We ran DFT-r2SCAN on V2WRe (Fm-3m) and found that its shear modulus is 122 GPa and its Young's modulus is 320 GPa. When Al4MnPd2 (R-3m) is calculated with DFT-r2SCAN, the volume is 15.4 Å³ per atom. When Na4Mn2Si3O10 (C2/c) is calculated with r²SCAN+U (remark: the magnetic order is undecided), the net magnetic moment is 0.53 μB per atom. We ran DFT-r2SCAN on Hf15N8Y (Imm2) and found that its volume is 15.6 Å³ per atom. We ran DFT-r2SCAN on the (110) Al3TiZr2 surface (P4/mmm) (slab: large) and found that its adsorption energy of F by r2SCAN is -1.993 eV. We ran DFT-r2SCAN on the (40-1) F40In7Mg8Ru surface (C2) and found that its surface energy is 0.62 J/m². We ran DFT-r2SCAN on B in an interstitial position (B_i) in HfN5Y4 (I4/m) and found that its binding energy of one added B atom is -2.51 eV, its volume that one added B atom takes up is 17.4 Å³ and its change of the cell's net moment with one B atom added is 0.00 μB. We ran DFT-r2SCAN on the (011) Ag2AlSr2 surface (Fdd2) and found that its surface energy is 0.64 J/m². We ran r²SCAN+rVV10 on the (100) cubic double perovskite strontium aluminum niobate surface and found that its surface energy is 1.58 J/m². When GeO32Sr16V7 (P-1) is calculated with r²SCAN+U, the shear modulus is 78 GPa and the Young's modulus is 196 GPa. We ran DFT-r2SCAN on AsMn3 (Cmcm) and found that its largest atomic moment is 3.60 μB, its magnetisation is 0.00 T, its size of the spin polarisation at Fermi level is 0.00 % and its lead of parallel spins over the best other order is -93 meV per magnetic atom. We ran r²SCAN+rVV10 on Cs2Se4W (Pnma) and found that its net magnetic moment is 0.00 μB per atom. We ran DFT-r2SCAN on the (023) AlC2Zr4 surface (Cmcm) and found that its surface energy is 1.93 J/m². When the (100) double perovskite CdO6Sr2W surface (P2_1/c) is calculated with r²SCAN+rVV10 (remark: perhaps lowered by a distortion), the surface energy is 1.32 J/m². We ran r²SCANh on As8B15InP8 (C2) and found that its calculated band gap with spin-orbit coupling is 1.22 eV, its density is 4.38 g/cm³ and its energy above competing phases is 144 meV/atom. When monoclinic double perovskite NbO6SmSr2 (pair: Sm Sr) is calculated with a learned potential, in random cells that it relaxed and DFT didn't, the ordering energy by a learned potential, in cells that it relaxed and DFT didn't is 44 meV per atom.